Simulation summary

PBE0-D3(BJ) run on gas-phase reaction VO(OMe)3 → VO(OMe)2 + OMe finished: V-O internuclear distance to the outgoing ligand in the undissociated reactant = 1.755 Å, summed Wiberg-Mayer bond order to the departing ligand = 0.93, relaxed force constant of the breaking bond = 413 N/m, net Bader charge on the leaving group in the reactant = -0.50 e, electronic dissociation energy to unrelaxed fragments = 383 kJ mol⁻¹